Simulation summary

crystal	symmetry	system	functional	result
HfZrCN	P3m1	Mo substituting for Hf, 1 in 9	optB88-vdW	density of states within about 0.4 eV of the Fermi energy 0.309 states/eV per atom
TaSi$_{2}$	Fddd, No. 70	neutral boron interstitial (B$_{\mathrm{i}}$), 36-atom host supercell	PBE	density of states within about 0.4 eV of the Fermi energy 0.325 states/eV per atom
rock-salt NbC	Fm-3m	Si substituting for C, 25% Si	WC	density of states within about 0.4 eV of the Fermi energy 0.441 states/eV per atom
rutile VO$_{2}$	-	neutral oxygen monovacancy (v$_{\mathrm{O}}$), 24-atom host supercell	LDA	density of states within about 0.4 eV of the Fermi energy 0.646 states/eV per atom; spin polarisation of the electronic states near the Fermi level 11.91 %; maximum site-projected spin moment 0.484 μB
Co$_{2}$MnGe	Fm$\bar{3}$m, No. 225	nickel replacing cobalt (NiCo), dopant: Ni, 25%	r2SCAN	density of states within about 0.4 eV of the Fermi energy 0.247 states/eV per atom; net magnetic moment of the simulation cell (spin only) 11 μB; maximum site-projected spin moment 3.393 μB
MoSiC2	P-4m2	-	PBEsol	density of states within about 0.4 eV of the Fermi energy 0.633 states/eV per atom
Sc$_{9}$B$_{3}$InSn$_{2}$	P$\bar{3}$m1, No. 164	-	r2SCAN	density of states within about 0.4 eV of the Fermi energy 0.368 states/eV per atom; energy of mixing ΔE$_{mix}$ (reference states: Sc$_{3}$BIn and Sc$_{3}$BSn, both in space group Pm$\bar{3}$m) -7.021 meV per atom
NaCl-type SnSb	-	neutral hydrogen interstitial (H$_{\mathrm{i}}$), 32-atom host supercell	LDA	density of states within about 0.4 eV of the Fermi energy 0.463 states/eV per atom
PbCaTa2O6	I-42m	-	optB88-vdW	density of states within about 0.4 eV of the Fermi energy 0.342 states/eV per atom
Ta$_{5}$ZrC$_{6}$	P$\bar{3}$m1, No. 164	-	TPSS	density of states within about 0.4 eV of the Fermi energy 0.301 states/eV per atom
Mo$_{3}$Nb$_{2}$HfN$_{6}$	P$\bar{6}$2m, No. 189	-	r2SCAN+SOC	density of states within about 0.4 eV of the Fermi energy 0.338 states/eV per atom
TiHfN	Cmmm, No. 65	niobium replacing hafnium (NbHf), 1 of 8 replaced	PBEsol	density of states within about 0.4 eV of the Fermi energy 0.473 states/eV per atom
ThCr2Si2-type Ni$_{2}$BaAs$_{2}$	-	phosphorus replacing arsenic (PAs), dopant: P, 10%	PBEsol	density of states within about 0.4 eV of the Fermi energy 0.696 states/eV per atom
Sn$_{2}$Si$_{2}$CGe$_{3}$	Pm, No. 6	antimony replacing tin (SbSn) (next to 2 C), dopant: Sb, 25%	LAK	density of states within about 0.4 eV of the Fermi energy 0.099 states/eV per atom
NiCoSi$_{4}$	C2/m, No. 12	-	PBE	density of states within about 0.4 eV of the Fermi energy 0.197 states/eV per atom
NbWTe4	P-6m2	Al substituting for Nb, 1 in 4	rev-vdW-DF2	density of states within about 0.4 eV of the Fermi energy 0.465 states/eV per atom
Ru$_{3}$NbO$_{8}$	Cmmm, No. 65	neutral ruthenium monovacancy (VRu) (site 2 of 2), 24-atom host supercell	r2SCAN	density of states within about 0.4 eV of the Fermi energy 0.642 states/eV per atom
MoHfN$_{2}$	P$\bar{6}$m2, No. 187	carbon replacing nitrogen (CN), dopant: C, 25%	LDA	density of states within about 0.4 eV of the Fermi energy 0.494 states/eV per atom
NiLaBN	P4/nmm, No. 129	-	PBEsol	density of states within about 0.4 eV of the Fermi energy 0.409 states/eV per atom
GaAg$_{2}$Li	Fm$\bar{3}$m, No. 225	palladium replacing silver (PdAg), 1 of 16 replaced	vdW-DF-C09	density of states within about 0.4 eV of the Fermi energy 0.269 states/eV per atom
WNb$_{2}$Ta$_{3}$C$_{6}$	P$\bar{6}$2m, No. 189	-	r2SCAN	density of states within about 0.4 eV of the Fermi energy 0.677 states/eV per atom; energy of mixing ΔE$_{mix}$ (reference states: TaNbC$_{2}$ and TaWC$_{2}$, both in space group P$\bar{6}$m2) 16.02 meV per atom
Ir$_{2}$La$_{2}$I	P6$_{3}$/mmc, No. 194	-	PBE	density of states within about 0.4 eV of the Fermi energy 0.628 states/eV per atom
Ti$_{3}$Hf	P4/mmm, No. 123	-	LDA (VWN)	density of states within about 0.4 eV of the Fermi energy 1.729 states/eV per atom
Hg$_{2}$K	Imma, No. 74	lanthanum replacing potassium (LaK), 1 of 8 replaced	optB88-vdW	density of states within about 0.4 eV of the Fermi energy 0.526 states/eV per atom